Calculated properties

DFT (PBEsol) predicts that a neutral Si-on-Sn antisite defect (next to 1 Si and 3 Sn) in ordered Sn$_{0.375}$Si$_{0.625}$ (space group P1, #1) (simulation box of 32 atoms) has an avg. 1NN radial relaxation around the defect (+ outward, − inward) of -0.177 Å and a displacement d$_{max}$ of the most displaced host atom of 0.187 Å.

r²SCAN+rVV10 predicts that Na$_5$NiSO$_2$ (space group P4/mmm, #123) has a largest single-site spin moment (m$_{max}$) of 0.808 μB.

HSE06@PBE gives the (11-20) surface of HfSiC2 (space group P3m1) (10.0 Å film) an ionisation energy of 4.12 eV.

DFT (PBE) gives Ag$_6$AlSb (space group Pmm2, #25) a cell volume per atom of 18.7 Å3/atom.

AM05 predicts that a neutral vacant Ti site in cubic SrTiO$_3$ (space group Pm$\bar{3}$m, #221) (simulation box of 35 atoms) has a largest single-site spin moment (m$_{max}$) of 0.335 μB.

DFT (PBEsol) gives a (1 0 0)-oriented surface of orthorhombic RuB$_2$ (7.1 Å slab) an E$_{vac}$ − E$_F$ of 4.98 eV.

DFT (PBEsol) predicts that the (11-20) surface of WC-type TaC (space group P-6m2) (9.1 Å film) has a nearest-neighbor distance averaged over all atoms of 2.160 Å, a film thickness (nucleus to nucleus) of 7.325 Å and a minimum distance between any two atoms of 2.032 Å.

DFT (PBEsol) predicts that a (10$\bar{1}$0)-oriented surface of MnCoS$_2$ (space group P$\bar{3}$m1, #164) (11.3 Å slab) has a surface energy per unit area of 0.67 J/m2.